First-principles data

tetragonal HfPd₂(110) in I4/mmm, 12.1 Å thick film | GGA-PBEsol (remark: doubtful: it includes the strain energy of another functional's geometry) | surface energy: 1.67 J/m²
A-type Gd₂O₃(0001), 17.5 Å thick film | SevenNet-0 (machine-learned potential) | surface energy: 0.78 J/m²
orthorhombic TaNbN₂(110) in Cmc2₁, 12.3 Å thick film | r2SCAN+SOC (remark: doubtful: it includes the strain energy of another functional's geometry) | surface energy: 3.11 J/m²
rhombohedral TaCu(11-20) in R-3m, 6.9 Å thick film | RPBE (remark: doubtful: it includes the strain energy of another functional's geometry) | surface energy: 1.73 J/m²
tetragonal RuCuAl₂(110) in P4/mmm, 4.3 Å thick film | GGA-PBEsol | surface energy: 1.93 J/m²
orthorhombic IrNiGeSi(100) in Pmn2₁, 5.3 Å thick film | WC (remark: doubtful: it includes the strain energy of another functional's geometry) | surface energy: 1.98 J/m²
Mg3P2 in Pn-3m, (111) surface, 3.5 Å film | GGA-PBEsol | surface energy: 0.60 J/m²
ferroelectric LiTaO₃(11-20), 7.7 Å thick film | PET-OMat-S (machine-learned potential) | surface energy: 1.26 J/m²
trigonal Te(0001), 17.9 Å thick film | PBE+D3(BJ) (remark: doubtful) | surface energy: 0.53 J/m²
trigonal TaMoN₂(10-10) in P-3m1, 7.5 Å thick film | PET-OMAD-S (machine-learned potential) | surface energy: 2.11 J/m²
trigonal In₃NAsSb(11-20) in P3m1, 4.2 Å thick film | GGA-PBE | surface energy: 0.14 J/m²
β-Ga2O3 in C2/m, (100) surface, 17.9 Å film | GGA-PBE (remark: doubtful: it includes the strain energy of another functional's geometry) | surface energy: 0.48 J/m²
L12 Cu₃Au(111), 4.4 Å thick film | EAM (force field) | surface energy: 1.32 J/m²
rhombohedral Co₂PdNi(11-20) in R-3m, 3.8 Å thick film | EAM (force field) | surface energy: 2.01 J/m²
rock-salt RbF(001) in Fm-3m, 8.4 Å thick film | PBEsol+D3(BJ) | surface energy: 0.43 J/m²
hexagonal Co₃Ge₂(11-20) in P-6m2, 7.8 Å thick film | MACE-MPA-0 (machine-learned potential) | surface energy: 1.45 J/m²
B20 NiSi(001), 8.9 Å thick film | GGA-PBEsol | surface energy: 1.08 J/m²
NiCu in C2/m, (001) surface, 8.4 Å film | EAM (force field) | surface energy: 2.70 J/m²
tetragonal RuCoGa₂(110) in P4/mmm, 6.2 Å thick film | LDA | surface energy: 2.00 J/m²
LuIn3 in Pm-3m, (111) surface, 7.8 Å film | PET-MAD-S 1.6 (machine-learned potential) | surface energy: 0.83 J/m²
rhombohedral PbSnSeTe(11-20) in R3m, 4.4 Å thick film | GGA-PBEsol | surface energy: 0.26 J/m²
orthorhombic AgTlTe(010) in Pnma, 9.7 Å thick film | GGA-PBEsol | surface energy: 0.33 J/m²
trigonal Al₂NP(11-20) in P3m1, 6.9 Å thick film | GGA-PBEsol | surface energy: 0.48 J/m²
SnGeTe2 in Cm, (010) surface, 8.6 Å film | r²SCAN (remark: doubtful: it includes the strain energy of another functional's geometry) | surface energy: 0.20 J/m²